With r²SCAN, averaged at 300 K, we obtain for spinel Al2S4Zn a direction-averaged hole mass of 0.75 m₀. With r2SCAN meta-GGA, we obtain for AsPdSi (P2_13, no. 198) a heat of formation of -0.2 eV atom⁻¹. Calculations on N2S3Y4 (P-3m1, no. 164) with r²SCAN+rVV10 yield a conduction-band effective mass of 0.61 m₀. With r²SCAN+rVV10, we obtain for BiHg2Li5 (P4/mmm, no. 123) a flat-surface absorptance averaged over the solar spectrum of 39 %, a −ε_1/ε_2 at 555 nm of 0.32, a reflectance at 555 nm of 54 %, a light transmittance τ_v of a layer of thickness 10 nm under daylight illumination of 32 %, a polarised reflectance contrast ΔR at 555 nm of 6 points and an E_p,mid/E_p,max of the three principal plasma energies of 1.